Simulation summary

Task: estimate the r2SCAN molecular dynamics result for the recoil ejection of NH from the surface of rearranged amorphous Si3N4 with NH2 and NH groups (kick along the outward normal to the group NH as a whole, which has 2 N-Si bonds to the surface and whose N lies 2.12 Å below the highest atom, 1.16 nm² cell at 0 K, one trajectory after a recoil of 10.53 eV) (remark: a learned potential made the glass).
Answer: magnetic moment within the NH's atomic spheres (at 57.8 fs) 1.20 μB, magnetic moment within the NH's atomic spheres (at 72.8 fs) 1.24 μB and magnetic moment within the NH's atomic spheres (at 87.8 fs) 1.24 μB